Simulation summary

Task: estimate the vdW-DF3-opt2 result for Pt2Ge2TeS [P2_1, no. 4].
Answer: mean atomic volume 19.1 Å3/atom

Q: What does GGA-PBEsol give for Ag3Al [Cmmm]?
A: The mean atomic volume is 16.3 Å3/atom.